Computed values

O-vacancy defect in a-In-Ga-Zn-O of metal composition In:Ga:Zn = 5:1:3 (atomic), independent structural model 2 with 168 atoms / HSE06 (relaxed in HSE06) + transition-state theory with r2SCAN prefactors (remark: a learned potential made the glass; not checked against measurements; corrected for the glass's own relaxation) / log10 of the defect's diffusivity in cm²/s (charge +2, at 100 °C): -19.1 / log10 of the defect's diffusivity in cm²/s (charge +2, at 200 °C): -15.1